At the DD-RSH-CAM level, lanthanum at the mercury position (La_Hg) in ordered Mg0.5Hg0.5SnAs2 (I-4) (remark: further charges may be stable) shows a (+/0) charge transition level above the VBM of 0.51 eV and a (+/0) charge transition level below the CBM of 0.00 eV.

At the r²SCAN with HSE06 band edges level, a hydrogen interstitial defect (H_i) in ordered Mg0.5Zn0.5S (P-4m2) shows a (+/-) charge transition level above the VBM of 2.34 eV and a (+/-) charge transition level below the CBM of 1.47 eV.

According to PBE0, titanium at the silicon position next to phosphorus at the silicon position (Ti_Si–P_Si) in β-Si3N4 (remark: some electrons of P_Si–Ti_Si(-3) may be the host's own) has a (2-/3-) charge transition level above the VBM of 5.88 eV.

At the r²SCAN level, a lanthanum vacancy next to germanium at the lanthanum position (V_La–Ge_La) in hexagonal La2O3 (P-3m1) (remark: the host may rearrange around Ge_La–v_La(-4); Ge_La–v_La(-4) may not be converged; some electrons of Ge_La–v_La(-6) may be the host's own; Ge_La–v_La(-6) may not be converged; Ge_La–v_La can rearrange into a lower defect; the host may rearrange around Ge_La–v_La(-6)) shows a (4-/6-) charge transition level above the VBM of 4.22 eV.

At the r²SCAN with HSE06 band edges level, zirconium at the neodymium position (Zr_Nd) in Nd(SO4)(OH) (P21/c) (remark: 4f levels left out) shows a (+/0) charge transition level above the VBM of 4.98 eV, a (+/0) charge transition level below the CBM of 2.40 eV, a (0/-) charge transition level above the VBM of 6.63 eV and a (0/-) charge transition level below the CBM of 0.75 eV.

According to HSE06, interstitial W in ceria (CeO2) (Fm-3m) has a (6+/5+) charge transition level above the VBM of 1.58 eV, a (6+/5+) charge transition level below the CBM of 1.93 eV, a (5+/4+) charge transition level above the VBM of 1.72 eV, a (5+/4+) charge transition level below the CBM of 1.79 eV, a (4+/3+) charge transition level above the VBM of 2.13 eV and a (4+/3+) charge transition level below the CBM of 1.38 eV.

According to DD-RSH-CAM, a hydrogen interstitial defect (H_i) in AlTaO4 (C2/m) has a (+/-) charge transition level above the VBM of 5.72 eV and a (+/-) charge transition level below the CBM of 1.75 eV.

At the DD-RSH-CAM level, N on Te's site in BiTeI (P21/m) (remark: further charges may be stable) shows a (0/-) charge transition level above the VBM of 0.27 eV and a (0/-) charge transition level below the CBM of 1.54 eV.

At the PBE0 level, an oxygen vacancy next to lanthanum at the hafnium position (V_O–La_Hf) in hafnon (HfSiO4) shows a (2+/+) charge transition level above the VBM of 0.52 eV, a (+/-) charge transition level above the VBM of 4.08 eV, a (-/2-) charge transition level above the VBM of 7.01 eV and a (2-/3-) charge transition level above the VBM of 7.63 eV.

According to r²SCAN with HSE06 band edges, fluorine at the oxygen position (F_O) in orthorhombic Lu2Mo3O12 (on the 8d position, fractional coordinates 0.24, 0.32, 0.48) (remark: further charges may be stable) has a (+/0) charge transition level above the VBM of 4.07 eV and a (+/0) charge transition level below the CBM of 1.41 eV.

According to HSE06, fluorine at the oxygen position (F_O) in C16H12K2O6 (P21/c) (4e (0.08, 0.66, 0.32)) has a (+/0) charge transition level above the VBM of 2.84 eV and a (+/0) charge transition level below the CBM of 1.87 eV.

At the HSE06 level, an aluminum vacancy next to zinc at the aluminum position (V_Al–Zn_Al) in alpha-Al2O3 (remark: Zn_Al–v_Al(+1) can rearrange into a lower defect; Zn_Al–v_Al(0) can rearrange into a lower defect; Zn_Al–v_Al can rearrange into a lower defect) shows a (+/0) charge transition level above the VBM of 0.82 eV and a (+/0) charge transition level below the CBM of 7.29 eV.